Simulation summary

Formula; System; Method; Remark; log10 of the uptake rate on hydrogen-terminated germanium relative to SiO2 at 400 °C; log10 of the uptake rate on hydrogen-terminated germanium relative to SiO2 at 500 °C; log10 of the uptake rate on hydrogen-terminated germanium relative to SiO2 at 600 °C
H-terminated Ge(100)-(2×1) (one H per dimer atom) vs. a-SiO2 (4.1 OH/nm²); initial uptake of methylsilane with no inhibitor, precursor at 10 Pa; transition-state theory on optB88-vdW//r2SCAN+rVV10 (no better than guessing on published processes); "r2SCAN+rVV10 missed its lab check on sticking probabilities; first steps on ideal surfaces, not a film's selectivity; one patch of a glass that a learned potential made; the slab has a lower form; this approach missed its lab check on selectivity"; -2.1; -1.7; -1.4